Computed values

## Fe<sub>6</sub>Pt<sub>5</sub>Ni [Immm]
PET-OMat-S (machine-learned potential) results
lowest optical phonon frequency at Γ (imaginary shown as negative): 84.60 1/cm

## ordered Sn<sub>0.5</sub>Ge<sub>3.5</sub>C [I-4m2]
PET-OMAD-S (machine-learned potential) results
lowest optical phonon frequency at Γ (imaginary shown as negative): 52.83 1/cm

## CaRhBi [Pnma]
PET-OMAD-S (machine-learned potential) results
lowest optical phonon frequency at Γ (imaginary shown as negative): 29.05 1/cm

## V2HfMoO8 [Cmm2]
DFT-PBEsol results
lowest optical phonon frequency at Γ (imaginary shown as negative): 108.1 1/cm

## Mn<sub>2</sub>Ga<sub>3</sub> [P4/m]
DFT-PBEsol results
lowest optical phonon frequency at Γ (imaginary shown as negative): 125.6 1/cm

## SrMn2F6 [C2/m]
CHGNet 0.3.0 (machine-learned potential) results
remark: not the ground state
lowest optical phonon frequency at Γ (imaginary shown as negative): 36.50 1/cm

## Pd<sub>2</sub>Bi [Cmc2<sub>1</sub>]
DFT-PBEsol results
lowest optical phonon frequency at Γ (imaginary shown as negative): 39.76 1/cm

## Na2ThAs2 [P-3m1]
DFT-PBEsol results
lowest optical phonon frequency at Γ (imaginary shown as negative): 108.6 1/cm
orientationally averaged electronic relative permittivity ε<sub>r</sub>,∞: 10.66
static refractive index n(0) averaged over directions: 3.266

## CaCo2SiP [I4mm]
DFT-PBEsol results
lowest optical phonon frequency at Γ (imaginary shown as negative): 214.0 1/cm

## In3Ga2P2As3 [Cm]
DFT-PBEsol results
lowest optical phonon frequency at Γ (imaginary shown as negative): 46.87 1/cm

## Hf<sub>3</sub>ZnO [Cmcm]
DFT-PBEsol results
lowest optical phonon frequency at Γ (imaginary shown as negative): 78.05 1/cm

## Ta<sub>6</sub>Mo<sub>5</sub>Co [Immm]
EAM (force field) results
lowest optical phonon frequency at Γ (imaginary shown as negative): 61.81 1/cm

## CaRuB [P4/nmm]
DFT-PBEsol results
lowest optical phonon frequency at Γ (imaginary shown as negative): 94.79 1/cm

## CoTeBr [C2/m]
rVV10 results
lowest optical phonon frequency at Γ (imaginary shown as negative): 83.93 1/cm

## MgSc<sub>5</sub>Se<sub>6</sub> [C2/m]
DFT-PBEsol results
lowest optical phonon frequency at Γ (imaginary shown as negative): 47.78 1/cm

## Zr<sub>4</sub>SnPN<sub>2</sub> [P-6m2]
SevenNet-0 (machine-learned potential) results
lowest optical phonon frequency at Γ (imaginary shown as negative): 71.77 1/cm